Calculated properties

Pm$\bar{3}$m PrMg(110) on a Pm$\bar{3}$m SrTiO$_{3}$(110) substrate, lattice match 2 was studied in r2SCAN+rVV10 (remark: this method failed a lab check: work of separation), where its work of separation equals 2.43 J/m².

Cmcm HfGe$_{2}$(010) on an Im$\bar{3}$m W(111) substrate, lattice match 3 was studied in r2SCAN+rVV10, where its work of separation equals 4.29 J/m², its shortest distance across equals 2.51 Å and its contact potential equals -0.466 eV.

Within r2SCAN+rVV10 with HSE06 band edges, Pbam PbZrO3(100) on F-43m InSb(110) is found to have a valence offset (film less substrate) of -1.15 eV and a conduction offset (film less substrate) of 2.30 eV.

I$\bar{4}$ Ni$_{3}$P(110) on a Cc Cu$_{2}$SnS$_{3}$(010) substrate was studied in r2SCAN+rVV10, where its shortest distance across equals 2.18 Å and its interface dipole equals -0.114 eV.

the P$\bar{4}$2$_{1}$m BaS$_{3}$(001)/F$\bar{4}$3m InP(110) heterojunction, lattice match 3 was studied in r2SCAN+rVV10 with HSE06 band edges, where its valence offset (film less substrate) equals -0.704 eV and its conduction offset (film less substrate) equals 0.366 eV.

Pm$\bar{3}$m TmAu(100) on a Fm$\bar{3}$m TaN(100) substrate was studied in r2SCAN+rVV10, where its work of separation equals 2.84 J/m², its shortest distance across equals 2.31 Å and its contact potential equals 0.589 eV.

Within HSE06 + spin-orbit coupling, the In$_{0.75}$Ga$_{0.25}$As–GaSb heterointerface, pseudomorphic on InAs$_{0.875}$P$_{0.125}$(001) is found to have an electron barrier from the first layer into the second of 0.910 eV, a hole barrier from the first layer into the second of -0.572 eV, a theoretical first layer's gap of 0.288 eV and a theoretical second layer's gap of 0.627 eV.

Within r2SCAN+rVV10 with HSE06 band edges, the Pm$\bar{3}$m PbTiO$_{3}$(110)/Fd$\bar{3}$m Ag$_{2}$MoO$_{4}$(110) heterojunction is found to have a valence offset (film less substrate) of 0.268 eV and a conduction offset (film less substrate) of -0.520 eV.

Pm-3m RbMnF3(100) on Fd-3m Ge(100) was studied in r2SCAN+rVV10 with HSE06 band edges, where its valence offset (film less substrate) equals -2.74 eV and its conduction offset (film less substrate) equals 2.08 eV.

Within r²SCAN, Cs$_{2}$MgSn (Cmcm) is found to have a density of 3.53 g/cm³, an energy above competing phases of -27 meV/atom and a cohesive energy of 1.83 eV/atom.

Within r2SCAN with HSE06 band edges, Sr$_{5}$Ge$_{3}$ on top of Ge(100) is found to have an electron barrier of 0.517 eV and a hole barrier of 0.135 eV.

Within r2SCAN+rVV10 with HSE06 band edges, GaSe on SbI3 (remark: this method failed a lab check: barrier for holes) is found to have a hole barrier from the lower sheet into the upper of -0.106 eV.